Calculated properties

With HSE06, we obtain for F3 Ge1 Rb1 (No. 161) a theoretical minimum direct band gap of 6.04 eV.

Calculations on Ag2 Cl1 K3 Te2 (No. 166) with r²SCAN+rVV10 yield a theoretical minimum direct band gap of 1.15 eV.

With HSEsol, we obtain for Ba3 Cu2 Ge7 S18 (No. 1) a theoretical minimum direct band gap of 2.33 eV, a density of 3.99 g cm⁻³ and a formation energy with respect to competing phases of 30 meV per atom.

With HSE06, we obtain for Cl6 Cr1 Cs1 W1 (No. 8) a theoretical minimum direct band gap of 2.74 eV and a density of 3.21 g cm⁻³.

Calculations on Ag1 Cu2 P1 S4 (No. 31) with HSE06 yield a theoretical minimum direct band gap of 2.60 eV.

With r²SCANh, we obtain for double perovskite Ba$_{2}$InNbO$_{6}$ a theoretical minimum direct band gap of 4.99 eV, a density of 6.76 g cm⁻³ and a formation energy with respect to competing phases of -65 meV per atom.

Calculations on high-pressure orthorhombic FeP$_{4}$ with HSE06 yield a theoretical minimum direct band gap of 2.18 eV. Measurements on FeP4 (monoclinic, P21/c) find a band gap of 0.32 eV (300 K, thermal gap, twice the resistivity activation energy, resistivity vs temperature).

With HSE06, we obtain for P1 Pd1 S1 (No. 15) a theoretical minimum direct band gap of 2.12 eV. In the lab, P1 Pd1 S1 (Pbcn) shows a band gap of 1.4 eV (single crystal, 300 to 450 K, thermal gap, twice the activation energy, resistivity vs temperature).

With r²SCAN+rVV10, we obtain for Cs2 F10 Sb1 Tl5 (No. 1) a theoretical minimum direct band gap of 3.68 eV.

Calculations on Cr1 F6 Rb1 (No. 148) with r²SCAN yield a theoretical minimum direct band gap of 0.70 eV.

With HSE06, we obtain for Rb4I3Br (R-3m) a theoretical minimum direct band gap of 4.95 eV.

Calculations on CmBO$_{3}$ (No. 167) with HSE06 yield a theoretical minimum direct band gap of 5.98 eV.

With r²SCAN, we obtain for Ag1 Ba1 C4 Rb1 (No. 107) a theoretical minimum direct band gap of 2.79 eV.

Calculations on B1 Li1 O4 Si1 (No. 82) with HSE06 yield a theoretical minimum direct band gap of 9.04 eV.

With r²SCAN, we obtain for Cr1 F6 K1 Ni1 (No. 74) a theoretical minimum direct band gap of 2.39 eV.

Calculations on Na1 Sb1 Zn1 (No. 186) with PBE yield a theoretical minimum direct band gap of 0.13 eV.